We ran PBEsol ΔSCF on r2SCAN+rVV10 geometries on a C atom (in C8H25N4Zr; bonded to 3 H and N; one of 8 alike) of reacted Zr(NMe2)4 (turned into C8H25N4Zr (with H from the slab, on O)) on α-SiO2(0001) (quartz) with 9.7 geminal Si–OH groups per nm² (coverage = 0.70/nm2) (remark: not checked against measurements; other products may be lower) and found that its core-level C 1s binding-energy shift (relative to C bonded to 3 H and N in gaseous Zr(NMe2)4, a mean over 8 such atoms) is -0.24 eV.